| compound | space group | theory | result |
|---|---|---|---|
| tetragonal Nb2VSi2 | P4/mbm | SevenNet-0 (machine-learned potential) | lowest optical phonon at the zone centre (negative if imaginary) 53.35 cm⁻¹ |
| tetragonal Ca4AsS2Cl | I4/mmm | PET-MAD-S 1.6 (machine-learned potential) | lowest optical phonon at the zone centre (negative if imaginary) 101.6 cm⁻¹; mean lattice thermal conductivity at 300 K 7.583 W/(m K); lattice thermal conductivity across the c axis at 300 K 8.830 W/(m K); lattice thermal conductivity along the c axis at 300 K 5.090 W/(m K); mean lattice thermal conductivity at 300 K with a single isotope of each element 7.712 W/(m K) |